Crystal	System	Theory	Remark	Result
hydroxylated α-cristobalite SiO2(101) (single silanols, 4.9 OH/nm²)	surface O atom (bonded to Si, and to Sb of the adsorbate; 0.4 Å below the adsorbate-free surface's top heavy atom) beside the adsorbed product of the step O-Sb(OEt)2* + Sb(SiMe3)3 → O-Sb(OEt)(Sb(SiMe3)2)* + SiMe3(OEt) (earlier: Sb(OEt)3 binds at O-H and loses OEt as EtOH), coverage 0.61 per nm²	r²SCAN ΔSCF on r²SCAN+rVV10 geometries	its lab check passed, but had no case like this; the product may have lower forms; less sure, as electrons probably drifted into a level that the hole pulls down	binding energy Eb of the oxygen 1s level with respect to the vacuum level of the surface without adsorbates (calibrated to one measured line) 536.70 eV; binding energy offset of the oxygen 1s photoemission peak from the substrate's own peak -1.27 eV; core-hole screening contribution to the O 1s BE shift relative to the substrate signal -0.95 eV
MgO (magnesium monoxide)	pair made of a vacant O site and substitutional Ti on the Mg site, charge -1, spin 3/2, about C4v symmetry, nucleus: Mg with 5 O at 2.12 to 2.13 Å, 3.92 Å from the atom with the most spin	hybrid DFT (HSE06)	-	²⁵Mg nuclear quadrupole coupling constant 0.46 MHz; net spin within the atom's Voronoi cell -0.045 electrons; s-projected spin magnetization within the atom's PAW sphere -0.007 electrons; p-orbital spin population in the atom's PAW sphere -0.005 electrons; d-orbital spin population in the atom's PAW sphere -0.001 electrons
atomic chlorine incorporated interstitially just below the (110)-oriented Ta surface	1.6 Cl atoms/nm², most stable site 2.15 to 4.3 Å deep	rev-vdW-DF2	-	maximum relaxation distance of any host atom 0.73 Å; strain energy in the host matrix 2.56 eV
corundum (aluminum(III) oxide)	substitutional Si on the Al site, net spin 1 μB at charge -2 and 0 μB at charge -3	DFT (r2SCAN)	one charge would lose its carrier to a band; from an extrapolated curve; such values missed their lab check	relaxation energy in charge state -3, from the equilibrium geometry of charge state -2 1.50 eV